First-principles data

| formula | system | functional | remark | stable charge state for E_F from E_V to E_C in Al₀.₂₅Ga₀.₇₅N [e] |
|---|---|---|---|---|
| a Si dangling bond (backed by three N) with added F near the interface of Si3N4 on the polar faces of Al0.25Ga0.75N | 5.1 Å into the amorphous Si3N4 from interface 2, the N face, (000-1), of Al0.25Ga0.75N against Si3N4 | r2SCAN | one site in one model; shallow levels aren't counted; a lower structure may be missing | 0.00 |